Computed values

compound & space group & system & method & result \\
\hline
YSn$_{4}$Ta$_{3}$O$_{13}$ & P1, #1 & - & r2SCAN meta-GGA & theoretical density 6.94 g/cc \\
GeIrO$_{4}$ & I4$_{1}$md, #109 & - & r2SCAN meta-GGA & maximum local magnetic moment 0.35 Bohr magnetons; magnetisation μ$_{0M}$ 0.00 T; FM stabilisation energy against the most favourable competing order -4 meV per magnetic atom \\
CoGaB & Pmma, #51 & - & r2SCAN meta-GGA & net spin moment 0.00 μB per atom \\
Ba$_{2}$MgIrO$_{6}$ & P-3m1, #164 & - & r2SCAN meta-GGA & bulk elastic modulus 122 GPa \\
FeRe$_{2}$N$_{3}$ & P4/mmm, #123 & NM calculation & r2SCAN meta-GGA & E$_{form}$ 0.12 eV atom⁻¹ \\
TaRe$_{3}$Co$_{8}$B$_{4}$ & Pm, #6 & - & r2SCAN meta-GGA & E$_{form}$ -0.17 eV atom⁻¹ \\
CoGaAl & Cmcm, #63 & - & r2SCAN meta-GGA & theoretical density 6.28 g/cc; E$_{hull}$ (compound itself excluded from the hull) 46 meV per atom; cohesive energy (E$_{coh}$) 4.03 eV atom⁻¹; N(E$_{F}$) 0.19 per eV per atom \\
CuCo$_{2}$Se$_{3}$ & P2/m, #10 & - & r²SCAN+rVV10 & net spin moment 0.00 μB per atom \\